compound & case & method & remark & V_Mo formation energy [eV] & Mo self-interstitial atom formation energy [eV] \\
\hline
Mo self-diffusion along the coincidence interface of Mo(110) with two sheets of graphene & cell matching 16:22, misorientation 6.2°, strain on graphene -0.1%/-2.6% & r²SCAN+rVV10 & the same calculation in r2SCAN missed its lab check; an idealized interface & 0.71 & 3.23 \\